First-principles data

Compound, System, Theory, Remark, "log10 of the net turnover frequency in s⁻¹ at 150 °C, neglecting competing reactions", "log10 of the net turnover frequency in s⁻¹ at 250 °C, neglecting competing reactions", "log10 of the net turnover frequency in s⁻¹ at 350 °C, neglecting competing reactions", "log10 of the net turnover frequency in s⁻¹ at 450 °C, neglecting competing reactions"
a-SiO₂ (4.1 OH/nm²), "reaction Ru(PhEt)(Et-chd) → Ru(PhEt)* + Et-chd (with further changes of bonds; Ru(PhEt)(Et-chd) = (1-ethyl-1,4-cyclohexadiene)(ethylbenzene)ruthenium), lateral cell area 1.45 nm², under 10 Pa of gas", transition-state theory on rev-vdW-DF2//r2SCAN+rVV10, this method missed its lab check on sticking probabilities; a higher saddle may lie on the way; a lower path may exist; one patch of a glass that a learned potential made; other bonds change too; the adsorbed and transition states count from slightly different forms of the surface; the adsorbed product is no minimum; the products lie above the transition state; the slab has a lower form, -6.8, -5.9, -5.3, -4.8